First-principles data

In4AlN5 (R3m, #160), -1.5% [1-100] uniaxial strain
functional: hybrid DFT (HSE06)
computed E_gap: 0.94 eV

Mg2ZrN2 (P-3m1, #164), -2% [0001] uniaxial strain
functional: DFT-PBEsol
volume per atom: 13.3 A^3/atom

Ni3Sn-type MoRh3
functional: vdW-DF-C09
remark: doubtful: it includes the strain energy of another functional's geometry
ΔE_f: -0.27 eV atom⁻¹

Hg3S2Se (Pmn2_1, #31)
functional: PET-OMAD-S (machine-learned potential)
remark: without LO-TO splitting
ω_max(Γ): 269 1/cm